DFT results

crystal	symmetry	case	theory	result
monoclinic Ni6 Sn6 Ta5	#8	-	r²SCAN	bulk modulus B 149 GPa
tetragonal B2 Ta1 Zr2	#127	no spin	r²SCAN	formation enthalpy -0.5 eV/atom
rhombohedral Te3 Ti2	#167	-	r²SCAN+rVV10	net magnetic moment μ 0.4 μB per atom
tetragonal Be2 Cd1 O3	#136	-	r²SCAN	density 5.18 g/cm³; decomposition energy (negative if stable) 108 meV atom⁻¹; E_coh 5.16 eV/atom
orthorhombic Ba2 O5 Rh1	#62	-	r²SCAN	density 6.36 g/cm³; decomposition energy (negative if stable) 13 meV atom⁻¹; E_coh 4.90 eV/atom
monoclinic C3 Hf2 Mn4 Zn3	#12	-	r²SCAN	maximum on-site magnetic moment 2.62 μ_B; net magnetization 0.00 T; absolute value of the spin polarization at EF 0.00 %; energy by which FM order is favored over the best competing order -46.4 meV per magnetic atom
Na4CuO3	Cm	-	r²SCAN+U	density 3.20 g/cm³; decomposition energy (negative if stable) 59 meV atom⁻¹
Na2CrCl4	P21/c	-	r²SCAN+U	bulk modulus B 27 GPa